## VO2(B), (001) facet, film thickness 12.3 Å
revPBE results
magnetic moment per atom: 0.33 μ_B/atom